First-principles data

formula  space group  functional  result
sodium silver zinc fluoride (NaAg2ZnF6)  #14  DFT-r2SCAN  Ag local moment 0.32 μ_B
rubidium calcium neptunium chloride (RbCaNpCl6)  #163  r²SCAN+U  Np local moment 3.70 μ_B
Ni3RuIr3  P63/m  DFT-r2SCAN  Ni local moment 0.58 μ_B; Ir local moment 0.17 μ_B
CuZrVS4  Imma  DFT-r2SCAN  Cu local moment -0.08 μ_B; Zr local moment 0.05 μ_B; V local moment 1.81 μ_B
gadolinium protactinium oxide (GdPa2O6)  #71  DFT-r2SCAN  Gd local moment 6.87 μ_B; Pa local moment -0.39 μ_B
AgCrF4  P21/c  r²SCAN+U  Cr local moment 2.39 μ_B
CuIrAsO6  P-31c  DFT-r2SCAN  Cu local moment 0.75 μ_B; Ir local moment 0.74 μ_B; O local moment 0.19 μ_B
CuZnV2O7  C2  DFT-r2SCAN  Cu local moment 0.68 μ_B
potassium cerium protactinium selenide (K2CePaSe4)  #10  r²SCAN+rVV10  Ce local moment 1.12 μ_B; Pa local moment 1.38 μ_B
chromium iron arsenide (CrFeAs2)  #58  DFT-r2SCAN  Cr local moment 2.82 μ_B; Fe local moment 2.82 μ_B; As local moment -0.12 μ_B
NiAsS  #198  DFT-r2SCAN  Ni local moment 0.17 μ_B
rubidium cerium uranium selenide (Rb2Ce2USe6)  #12  r²SCAN+rVV10  Ce local moment 1.00 μ_B; U local moment 2.00 μ_B
Y-Pd compound Y7Pd3  #186  DFT-r2SCAN  Pd local moment 0.04 μ_B
sodium lanthanum plutonium telluride (Na3LaPu2Te6)  #12  r²SCAN+rVV10  Pu local moment 4.96 μ_B
beryllium chromium tin fluoride (BeCrSnF6)  #1  r²SCAN+U+rVV10  Cr local moment 3.08 μ_B
Ni-Rh-Cu compound Ni5RhCu2  #71  DFT-r2SCAN  Rh local moment 0.67 μ_B